DFT results

ordered HfTa₀.₅Nb₁.₅C₂ in C2
functional: PET-OMAD-S (machine-learned potential)
shear modulus (Hill average): 141.7 GPa
Young's modulus (Hill average): 346.4 GPa
highest zone-centre vibration of the computed cell: 672.5 cm⁻¹
energy of mixing from HfNb2C2 and HfTa2C2 in the Immm structure: -1.913 meV/atom
Poisson's ratio (Hill average): 0.223
longitudinal speed of sound in a polycrystal: 6.115 km/s